Computed values

r²SCAN+U gives Sr2LaMn2O7 (I4/mmm) an intraband plasma frequency of 2.78 eV, a root-mean-square Fermi velocity of 7.43 ×10⁵ m/s, an electrical resistivity times electron MFP of 49.3 ×10⁻¹⁶ Ω m², a plasma frequency along the direction where it is lowest of 0.60 eV, a maximum plasma frequency of 3.38 eV and an electrical resistivity times electron mean free path (ρ·λ) for transport along the best axis of 34.1 ×10⁻¹⁶ Ω m².
r2SCAN gives orthorhombic Re2P (Pnma) an intraband plasma frequency of 4.36 eV, a root-mean-square Fermi velocity of 4.93 ×10⁵ m/s, an electrical resistivity times electron MFP of 13.3 ×10⁻¹⁶ Ω m², a plasma frequency along the direction where it is lowest of 3.84 eV, a maximum plasma frequency of 4.70 eV and an electrical resistivity times electron mean free path (ρ·λ) for transport along the best axis of 11.8 ×10⁻¹⁶ Ω m².
r2SCAN predicts that orthorhombic Pd2NbGe3 (Pmc21) has an intraband plasma frequency of 3.59 eV, a root-mean-square Fermi velocity of 4.73 ×10⁵ m/s, an electrical resistivity times electron MFP of 18.8 ×10⁻¹⁶ Ω m², a plasma frequency along the direction where it is lowest of 2.29 eV, a maximum plasma frequency of 4.70 eV and an electrical resistivity times electron mean free path (ρ·λ) for transport along the best axis of 11.1 ×10⁻¹⁶ Ω m².
r2SCAN gives orthorhombic Zn4Cu3Zr2 (Fmmm) an intraband plasma frequency of 3.09 eV, a root-mean-square Fermi velocity of 3.10 ×10⁵ m/s, an electrical resistivity times electron MFP of 17.4 ×10⁻¹⁶ Ω m², a plasma frequency along the direction where it is lowest of 2.68 eV, a maximum plasma frequency of 3.48 eV and an electrical resistivity times electron mean free path (ρ·λ) for transport along the best axis of 13.4 ×10⁻¹⁶ Ω m².
r2SCAN gives HfZr2Pd2 (P4/mbm) an intraband plasma frequency of 2.50 eV, a root-mean-square Fermi velocity of 2.26 ×10⁵ m/s, an electrical resistivity times electron MFP of 19.2 ×10⁻¹⁶ Ω m², a plasma frequency along the direction where it is lowest of 2.27 eV, a maximum plasma frequency of 2.90 eV and an electrical resistivity times electron mean free path (ρ·λ) for transport along the best axis of 14.5 ×10⁻¹⁶ Ω m².
r2SCAN predicts that monoclinic Ga2AgMg (C2/c) has an intraband plasma frequency of 6.27 eV, a root-mean-square Fermi velocity of 9.62 ×10⁵ m/s, an electrical resistivity times electron MFP of 12.7 ×10⁻¹⁶ Ω m², a plasma frequency along the direction where it is lowest of 5.71 eV, a maximum plasma frequency of 7.04 eV and an electrical resistivity times electron mean free path (ρ·λ) for transport along the best axis of 10.6 ×10⁻¹⁶ Ω m².
r2SCAN gives CuInS2 (R3m) an intraband plasma frequency of 0.61 eV, a root-mean-square Fermi velocity of 1.75 ×10⁵ m/s, an electrical resistivity times electron MFP of 271 ×10⁻¹⁶ Ω m², a plasma frequency along the direction where it is lowest of 0.46 eV, a maximum plasma frequency of 0.67 eV and an electrical resistivity times electron mean free path (ρ·λ) for transport along the best axis of 218 ×10⁻¹⁶ Ω m².
r2SCAN gives tetragonal IrEuSi3 (I4mm) an intraband plasma frequency of 3.02 eV, a root-mean-square Fermi velocity of 3.80 ×10⁵ m/s, an electrical resistivity times electron MFP of 21.6 ×10⁻¹⁶ Ω m², a plasma frequency along the direction where it is lowest of 2.42 eV, a maximum plasma frequency of 3.29 eV and an electrical resistivity times electron mean free path (ρ·λ) for transport along the best axis of 18.7 ×10⁻¹⁶ Ω m².
r2SCAN gives rhombohedral NbTa2Ti2C5 (R3m) an intraband plasma frequency of 5.48 eV, a root-mean-square Fermi velocity of 6.49 ×10⁵ m/s, an electrical resistivity times electron MFP of 11.3 ×10⁻¹⁶ Ω m², a plasma frequency along the direction where it is lowest of 5.21 eV, a maximum plasma frequency of 5.60 eV and an electrical resistivity times electron mean free path (ρ·λ) for transport along the best axis of 10.8 ×10⁻¹⁶ Ω m².
r2SCAN predicts that tetragonal Pd4BaSi2 (P42/mnm) has an intraband plasma frequency of 3.81 eV, a root-mean-square Fermi velocity of 3.87 ×10⁵ m/s, an electrical resistivity times electron MFP of 14.9 ×10⁻¹⁶ Ω m², a plasma frequency along the direction where it is lowest of 3.36 eV, a maximum plasma frequency of 4.58 eV and an electrical resistivity times electron mean free path (ρ·λ) for transport along the best axis of 12.6 ×10⁻¹⁶ Ω m².
r2SCAN predicts that orthorhombic PdNiHf (Amm2) has an intraband plasma frequency of 3.57 eV, a root-mean-square Fermi velocity of 4.63 ×10⁵ m/s, an electrical resistivity times electron MFP of 20.1 ×10⁻¹⁶ Ω m², a plasma frequency along the direction where it is lowest of 2.01 eV, a maximum plasma frequency of 4.37 eV and an electrical resistivity times electron mean free path (ρ·λ) for transport along the best axis of 13.6 ×10⁻¹⁶ Ω m².
r2SCAN gives Rh7Sn (Fm-3m) an intraband plasma frequency of 6.71 eV, a root-mean-square Fermi velocity of 5.04 ×10⁵ m/s and an electrical resistivity times electron MFP of 5.76 ×10⁻¹⁶ Ω m².